DFT results

Q: What does DFT (PBE) give for ZnCo2S4 [Fd-3m]?
A: The volume per atom is 16.0 Å^3/atom.